Computed values

ordered BeZn2Te0.5Se2.5 [Cm] / DFT-HSE06 / volume 22.1 Å³ per atom
WMoS2Se2, Cl substituting for S (next to 2 Mo and 1 W) in a sheet, 1 in 12 / DFT-HSE06 / calculated largest spacing between adjacent energy levels near the Fermi level 1.823 eV / calculated occupied-unoccupied gap 0.000 eV
RhSeI [P2_1/m] / rev-vdW-DF2 / G_VRH 15.95 GPa / aggregate Young's modulus Y (VRH) 40.86 GPa / Poisson's ratio (Voigt–Reuss–Hill average) 0.281
CuH (copper hydride) [P6_3mc], (11-20)-oriented surface, 8.5 Å thick film / DFT (LDA) / calculated band gap 0.72 eV
Ta4Nb3VC8 (tantalum niobium vanadium carbide) [P2/m], neutral C interstitial (C(i)), relative to the pure elements, supercell of 32 atoms / DFT-PBEsol / formation enthalpy 3.81 eV
Ca2BiSb [R3m], neutral Ca vacancy (site 2 of 2), 32-atom cell / DFT-r2SCAN / mean radial displacement of the defect's first coordination shell (positive outward) -0.022 angstrom / largest host-atom relaxation distance 0.232 angstrom
ordered CuS0.5Te0.5 [I-42d], (110)-oriented surface, 3.9 Å thick film / BEEF-vdW / WF 5.74 eV
ordered Ta0.5Nb0.5W3 [Imm2], (010)-oriented surface, 11.2 Å thick film / DFT-r2SCAN / calculated band gap 0.00 eV
Ba3SrAu4 [Im-3m], neutral Sr interstitial, 32-atom cell / DFT-r2SCAN / electronic density of states near the Fermi level (within about 0.4 eV) 0.690 states/eV per atom
ordered Hg0.2Mg0.4Zn0.4Se0.2Te0.8 [Cm] / PET-OMat-S (machine-learned potential) / volume 31.6 Å³ per atom
GeAs2Te4 [R-3m] / DFT (LDA) / calculated largest spacing between adjacent energy levels near the Fermi level 0.210 eV / calculated occupied-unoccupied gap 0.210 eV
TaCo2In intermetallic [Fm-3m] / v2-sregTM / electronic density of states near the Fermi level (within about 0.4 eV) 0.264 states/eV per atom / spin polarisation near the Fermi level 76.21 % / maximum spin magnetic moment on a single atom 1.090 Bohr magnetons
KPbP (potassium lead phosphide) [P6_3mc], (11-20)-oriented surface, 6.2 Å thick film / DFT-HSE06 / calculated lowest direct bandgap 1.047 eV
Fr2NbBr6 [Fm-3m] / PET-MAD-S 1.6 (machine-learned potential) / volume 35.7 Å³ per atom
Ru2NiAl2 [I4mm] / DFT-r2SCAN / electronic density of states near the Fermi level (within about 0.4 eV) 1.000 states/eV per atom
Au2Ag8In intermetallic [C2/m] / SevenNet-0 (machine-learned potential) / lowest optical-branch frequency at the BZ center (negative for an imaginary mode) 49.83 1/cm
ordered Ba0.5Ca0.5As [P-6m2] / BEEF-vdW / volume 32.4 Å³ per atom
NbMo3N4 (niobium molybdenum nitride) [P3m1], W on the Nb site (W(Nb)) (site 1 of 2), W doping level: 25% / DFT-r2SCAN / length of lattice vector a 2.860 angstrom / c 22.93 angstrom / avg. dopant–NN distance (6 neighbors) 2.126 angstrom / volume change per atom -0.436 %
Sc2SnN (scandium tin nitride) [P6_3/mmc], (11-20)-oriented surface, 8.2 Å thick film / r2SCAN+SOC / WF 3.23 eV
Au5Ag2Cu intermetallic [C2/m], neutral Cu interstitial (Cu(i)), 32-atom supercell / r2SCAN+SOC / electronic density of states near the Fermi level (within about 0.4 eV) 0.288 states/eV per atom
MgPtPd4 intermetallic [Cmmm], (010)-oriented surface, 11.6 Å thick film / DFT-r2SCAN / WF 4.92 eV
Hf3ZrC4 [P4/mmm], (110) surface, 6.9 Å film / DFT-r2SCAN / electronic density of states near the Fermi level (within about 0.2 eV) 0.160 states/eV per atom
LaCoAs2 [P4/nmm], (101) surface, 10.9 Å film / DFT-r2SCAN (remark: doubtful) / WF 4.18 eV
Hf2ZrSnS8 [C2/m], sheet, 3 layers / rVV10 / cleaving energy 0.39 J/m²